Computed values

D022 VPt$_3$, uniaxially strained by -1% along [110] | PET-OMat-S (machine-learned potential) | energy relative to the unstrained cell 1.410 meV/atom | uniaxial stress, positive in tension -3.118 GPa
C, atomically thin sheet, -1% in-plane uniaxial strain perpendicular to the shortest lattice vector | non-SCC DFTB+LJ (tight binding) (remark: doubtful: the k-mesh, or the interpolation on it, may be too coarse) | energy relative to the unstrained cell 2.780 meV/atom | uniaxial stress, positive in tension -3.732 N/m
SnO in Pmn2$_1$, #31, uniaxially strained by +1% along [001] | PBE+D3(BJ) | energy relative to the unstrained cell -0.022 meV/atom | uniaxial stress, positive in tension 0.114 GPa
Sr3CuFe2O6 in P4/mmm, +1.6% biaxial strain in the (001) plane | PET-OMat-S (machine-learned potential) | energy relative to the unstrained cell 6.095 meV/atom | mean in-plane stress, positive in tension 4.311 GPa
CsTaS3 in P63mc, -1% biaxial strain in the (0001) plane | DFT-r2SCAN | energy relative to the unstrained cell 0.933 meV/atom | mean in-plane stress, positive in tension -0.447 GPa
GeTi$_3$O$_8$ in R3m, #160, ε$_{biax}$ = +1.2% in the (0001) plane | DFT (LDA) | energy relative to the unstrained cell 2.407 meV/atom | mean in-plane stress, positive in tension 1.432 GPa
Cu7Al in R-3m, -2.4% biaxial strain in the (11-20) plane | GFN1-xTB (tight binding) | energy relative to the unstrained cell 2.413 meV/atom | mean in-plane stress, positive in tension -1.135 GPa
Sb2O3 in Fd-3m, +1% biaxial strain in the (001) plane, other dimensions held | rev-vdW-DF2 | energy relative to the unstrained cell 0.322 meV/atom | mean in-plane stress, positive in tension 0.558 GPa
HfPtS4 in P2/m, +3% biaxial strain in the (100) plane | r2SCAN+D3(BJ) | energy relative to the unstrained cell 17.39 meV/atom | mean in-plane stress, positive in tension 4.395 GPa
trigonal Se in P3$_2$21, #154, ε$_{biax}$ = -1.6% in the (10$\bar{1}$0) plane | PBE+D3(BJ) | energy relative to the unstrained cell 2.995 meV/atom | mean in-plane stress, positive in tension -1.080 GPa
hexagonal Laves phase TiFe$_2$, (11$\bar{2}$0)-plane biaxial strain: +2%, cell clamped out of plane | MACE-MPA-0 (machine-learned potential) | energy relative to the unstrained cell 11.00 meV/atom | mean in-plane stress, positive in tension 6.760 GPa
Mn$_2$Cu$_3$ in I4/mmm, #139, uniaxially strained by +1% along [100] | MACE-MPA-0 (machine-learned potential) | energy relative to the unstrained cell 0.019 meV/atom | uniaxial stress, positive in tension 0.040 GPa
monoclinic Na$_2$CO$_3$, ε$_{biax}$ = -2.4% in the (001) plane | DFT-PBE | energy relative to the unstrained cell 5.222 meV/atom | mean in-plane stress, positive in tension -2.794 GPa
wurtzite GaP in P63mc, +2.4% uniaxial strain along [11-20], other dimensions held | CHGNet 0.3.0 (machine-learned potential) | energy relative to the unstrained cell 4.100 meV/atom | uniaxial stress, positive in tension 2.436 GPa
GaAlO$_3$ in R$\bar{3}$, #148, ε$_{biax}$ = -1.5% in the (0001) plane | DFT-PBE | energy relative to the unstrained cell 6.918 meV/atom | mean in-plane stress, positive in tension -7.648 GPa
Ta2As3P in Cm, +2% uniaxial strain along [001], other dimensions held | DFT-PBEsol | energy relative to the unstrained cell 6.107 meV/atom | uniaxial stress, positive in tension 5.585 GPa
Bi$_3$AlO$_6$ in R3, #146, ε$_{biax}$ = +3% in the (0001) plane | DFT-PBE | energy relative to the unstrained cell 15.21 meV/atom | mean in-plane stress, positive in tension 5.704 GPa
WMoTe4 in Pmma, +1% uniaxial strain along [001] | rVV10 | energy relative to the unstrained cell 0.879 meV/atom | uniaxial stress, positive in tension 1.047 GPa
MnFe$_2$Pt$_4$Ni$_5$ in Pmm2, #25, uniaxially strained by -1.5% along [100] | PET-OMat-S (machine-learned potential) | energy relative to the unstrained cell 1.469 meV/atom | uniaxial stress, positive in tension -2.412 GPa
In$_3$GaSe$_4$ in P3m1, #156, (0001)-plane biaxial strain: -3%, cell clamped out of plane | PET-OMat-S+D3(BJ) (machine-learned potential) | energy relative to the unstrained cell 15.60 meV/atom | mean in-plane stress, positive in tension -3.180 GPa
Ag3Cu3Sn2 in Pm, +1% uniaxial strain along [001] | PET-MAD-S 1.6 (machine-learned potential) | energy relative to the unstrained cell 0.339 meV/atom | uniaxial stress, positive in tension 0.640 GPa
MgCoO$_2$ in Pmn2$_1$, #31, ε$_{biax}$ = -1% in the (010) plane | PET-OMat-S (machine-learned potential) | energy relative to the unstrained cell 1.077 meV/atom | mean in-plane stress, positive in tension -1.437 GPa
W$_3$S$_4$Se$_2$, atomically thin sheet, in-plane strain: +3%, biaxial | MACE-MPA-0 (machine-learned potential) | energy relative to the unstrained cell 23.13 meV/atom | mean in-plane stress, positive in tension 3.861 N/m
Ta$_3$NbO$_{10}$ in Pm, #6, ε$_{biax}$ = +1.6% in the (001) plane | PET-MAD-S 1.6 (machine-learned potential) | energy relative to the unstrained cell 7.474 meV/atom | mean in-plane stress, positive in tension 4.304 GPa
cubic spinel AgIn$_5$S$_8$ in F$\bar{4}$3m, #216, ε$_{biax}$ = +1% in the (001) plane | SevenNet-0 (machine-learned potential) | energy relative to the unstrained cell 0.447 meV/atom | mean in-plane stress, positive in tension 0.303 GPa
Zn$_5$S$_4$Se in I$\bar{4}$m2, #119, ε$_{biax}$ = +1.2% in the (001) plane | Stillinger-Weber (force field) | energy relative to the unstrained cell 1.713 meV/atom | mean in-plane stress, positive in tension 1.134 GPa
ScInO$_3$ in P6$_3$/mmc, #194, ε$_{biax}$ = -3% in the (10$\bar{1}$0) plane | CHGNet 0.3.0 (machine-learned potential) | energy relative to the unstrained cell 13.77 meV/atom | mean in-plane stress, positive in tension -5.820 GPa
Ti$_2$CN in P4/mmm, #123, uniaxially strained by +0.8% along [100] | PET-MAD-S 1.6 (machine-learned potential) | energy relative to the unstrained cell 0.796 meV/atom | uniaxial stress, positive in tension 3.182 GPa
PbCd5S2Se4 in Cm, -1.5% uniaxial strain along [010] | DFT-PBEsol | energy relative to the unstrained cell 0.888 meV/atom | uniaxial stress, positive in tension -0.605 GPa
NaBiS$_2$ in R$\bar{3}$m, #166, ε$_{biax}$ = +2.25% in the (0001) plane | DFT-PBEsol | energy relative to the unstrained cell 6.502 meV/atom | mean in-plane stress, positive in tension 2.025 GPa
Cd3SeTe2 in P3m1, +1% uniaxial strain along [0001] | DFT-PBEsol | energy relative to the unstrained cell 0.530 meV/atom | uniaxial stress, positive in tension 0.545 GPa
B1 ScSe, ε = +2.4% along [111], all other strain components zero | MACE-MPA-0 (machine-learned potential) | energy relative to the unstrained cell 3.428 meV/atom | uniaxial stress, positive in tension 2.195 GPa